Calculated properties

| formula | space group | system | method | remark | E_surf [J/m2] |
|---|---|---|---|---|---|
| Sr6Zn5Al | Cmmm | (010) slab, 16.2 Å thick | PET-OMAD-S (machine-learned potential) | - | 0.44 |
| AgFeO2 | C2/c | (001) surface, 5.0 Å film | DFT-r2SCAN | doubtful: it includes the strain energy of another functional's geometry | 0.18 |
| CaRuCoSi2 | I-4m2 | (100) slab, 6.0 Å thick | MS-B86bl | doubtful: it includes the strain energy of another functional's geometry | 1.93 |
| Mg3IrAu2 | P4/mmm | (110) slab, 13.4 Å thick | DFT-HSE06 | doubtful: it includes the strain energy of another functional's geometry | 1.26 |
| Sc7Rh2Se2 | Imm2 | (010) slab, 21.0 Å thick | HISS | doubtful: it includes the strain energy of another functional's geometry | 1.88 |
| CaTiF6 (calcium fluorotitanate) | C2/m | (100) slab, 12.3 Å thick | SevenNet-l3i5 (machine-learned potential) | - | 0.32 |
| ordered Cd0.6Hg0.4S0.2Te0.8 | R3m | (11-20) slab, 9.0 Å thick | DFT (LDA) | doubtful: it includes the strain energy of another functional's geometry | 0.28 |
| In3Se2 | R-3m | (10-11) slab, 7.0 Å thick | DFT-HSE06 | doubtful: it includes the strain energy of another functional's geometry | 0.45 |
| YAu4Zn3 | R-3m | (10-10) slab, 6.4 Å thick | DFT-PBEsol | - | 1.15 |
| NaP (sodium monophosphide) | P212121 | (001) slab, 5.0 Å thick | DFT-PBEsol | - | 0.33 |
| TaAlB | Cmcm | (001) slab, 6.2 Å thick | HISS | doubtful: it includes the strain energy of another functional's geometry | 2.75 |
| La2PdNiCu | P21/m | (010) surface, 8.3 Å film | SOGGA | doubtful: it includes the strain energy of another functional's geometry | 1.28 |
| Cr4Al | I4/m | (110) slab, 18.1 Å thick | DFT-PBEsol | - | 3.72 |
| Al2GeO5 | Cmcm | (001) slab, 14.2 Å thick | PBEsol+D3 | doubtful: it includes the strain energy of another functional's geometry | 1.78 |
| K2CdSiTe4 | I-42m | (100) slab, 12.7 Å thick | PET-OMAD-S (machine-learned potential) | - | 0.17 |
| Mg2AgInS4 | Cm | (010) slab, 4.1 Å thick | HSEsol | doubtful: it includes the strain energy of another functional's geometry | 0.44 |
| Mo2Rh2Pt5 | C2/m | (100) surface, 8.2 Å film | DFT-HSE06 | doubtful: it includes the strain energy of another functional's geometry | 2.28 |
| Ti5Ru3 | P4/mmm | (110) slab, 10.8 Å thick | DFT-PBEsol | - | 2.46 |
| Cs2AgAuCl2Br4 | I4/mmm | (100) slab, 11.3 Å thick | DFT-r2SCAN | - | 0.16 |
| Nb2Pt | I4/mcm | (101) surface, 12.0 Å film | HISS | doubtful: it includes the strain energy of another functional's geometry | 2.77 |
| ScNi2Ge2 | I4/mmm | (100) surface, 7.7 Å film | DFT-r2SCAN | - | 1.69 |
| SrCo2GeN | Cmcm | (100) slab, 3.9 Å thick | vdW-DF3-opt2 | doubtful: it includes the strain energy of another functional's geometry | 1.48 |
| B3PAsSb | Cm | (010) slab, 5.1 Å thick | DFT (LDA) | doubtful: it includes the strain energy of another functional's geometry | 1.74 |
| Sr2CoReO6 | P21/c | (010) slab, 5.5 Å thick | CHGNet 0.3.0 (machine-learned potential) | not the ground state | 0.58 |